Task: estimate the PBEsol+SOC result for ScTiMn4 in F-43m (remark: doubtful).
Answer: total magnetic moment per atom 0.58 Bohr magnetons per atom